{"compound": "rearranged form of amorphous Al2O3 with F, then modified (O replaced by 2 F: 1.8 per nm²)", "system": "recoil ejection of AlF from the surface, simulated at 0 K in a 1.11 nm² cell, one trajectory: AlF (1 Al-O and 3 Al-F bonds to the surface, Al 1.46 Å below the highest atom) kicked as a whole along the outward normal with 13.15 eV, the departing fragment being the kicked atoms plus any ligands held on them, less any that have broken away", "method": "r2SCAN molecular dynamics", "remark": "a learned potential made the glass", "upward displacement of the departing fragment at t = 100.76 fs [Å]": 3.55, "upward displacement of the departing fragment at t = 121.87 fs [Å]": 4.05}
{"compound": "a-HfO2 with 6.7 OH per nm², modified by swapping OH for F at 6.7 per nm²", "system": "recoil ejection of HfF from the surface, simulated at 0 K in a 1.19 nm² cell, one trajectory: HfF (2 Hf-O and 3 Hf-F bonds to the surface, Hf 1.90 Å below the highest atom) kicked as a whole along the outward normal with 16.91 eV, the departing fragment being the kicked atoms plus any ligands held on them, less any that have broken away", "method": "r2SCAN molecular dynamics", "remark": "a learned potential made the glass", "upward displacement of the departing fragment at t = 14.26 fs [Å]": 0.57, "upward displacement of the departing fragment at t = 26.52 fs [Å]": 1.01, "upward displacement of the departing fragment at t = 42.92 fs [Å]": 1.51, "upward displacement of the departing fragment at t = 66.58 fs [Å]": 2.05, "upward displacement of the departing fragment at t = 95.23 fs [Å]": 2.51, "upward displacement of the departing fragment at t = 133.89 fs [Å]": 3.03}
{"compound": "OH-terminated a-InGaZnO4, reconstructed, then dosed with HF at 5.2 nm⁻²", "system": "recoil ejection of ZnF from the surface, 10.98 eV recoil along the outward surface normal applied to ZnF as a unit, bridging ligands included, 3 Zn-O, 1 Zn-F and 1 F-Zn surface bonds, Zn 3.80 Å beneath the topmost atom, 1.16 nm² supercell, T = 0 K, single MD trajectory, fragment taken as the kicked atoms with any ligands carried along, less any that detached", "method": "r2SCAN molecular dynamics", "remark": "may be off, as the trajectory didn't conserve energy well; a learned potential made the glass", "upward displacement of the departing fragment at t = 10.3 fs [Å]": 0.51, "upward displacement of the departing fragment at t = 22.3 fs [Å]": 1.06, "upward displacement of the departing fragment at t = 34.3 fs [Å]": 1.54, "upward displacement of the departing fragment at t = 48.05 fs [Å]": 2.03, "upward displacement of the departing fragment at t = 64.29 fs [Å]": 2.54, "upward displacement of the departing fragment at t = 80.79 fs [Å]": 3.00}
{"compound": "N/Mo(110) at a coverage of 4.8 atoms/nm²", "system": "recoil ejection of MoN from the surface, whole MoN group kicked away from the surface along its normal, ligands shared with neighbours included, 10 Mo-Mo, 1 Mo-N and 2 N-Mo surface bonds, Mo 0.94 Å below the topmost atom, 0.84 nm² slab cell at 0 K, single trajectory, 10.92 eV recoil, fragment = kicked atoms and clinging ligands, less whatever has broken away", "method": "r2SCAN molecular dynamics", "upward displacement of the departing fragment at t = 143.53 fs [Å]": 3.52, "upward displacement of the departing fragment at t = 191.17 fs [Å]": 4.02}
{"compound": "H-capped Si(111) (one H per first-layer Si) functionalized with 2.6 I per nm² by displacement of H", "system": "recoil ejection of SiI from the surface, kick along the outward normal to the group SiI as a whole, which has 3 Si-Si bonds to the surface and whose Si lies 2.48 Å below the highest atom, 1.15 nm² cell at 0 K, one trajectory after a recoil of 29.13 eV, the departing fragment being the kicked atoms with any ligands that hung on them, less any that have broken away", "method": "r2SCAN molecular dynamics", "upward displacement of the departing fragment at t = 8.78 fs [Å]": 0.53, "upward displacement of the departing fragment at t = 17.82 fs [Å]": 1.05, "upward displacement of the departing fragment at t = 27 fs [Å]": 1.56, "upward displacement of the departing fragment at t = 36.32 fs [Å]": 2.06, "upward displacement of the departing fragment at t = 45.8 fs [Å]": 2.55, "upward displacement of the departing fragment at t = 55.47 fs [Å]": 3.04}